First-principles data

[r2SCAN+D3(BJ)] Lu4O3S3 (space group No. 8) (remark: doubtful: it includes the strain energy of another functional's geometry): energy of formation = -3.04 eV per atom
[DFT-LDA] Ge9Si (space group R3m): volume = 21.9 Å³ per atom
[GGA-PBEsol] AlScN2 (space group No. 166), under biaxial strain of +0.5% in the (10-10) plane: volume = 9.8 Å³ per atom
[GGA-PBEsol] ε-Bi2O3 (space group Pccn), +1% biaxial strain in the (100) plane: strain normal to the (100) plane = -1.131 %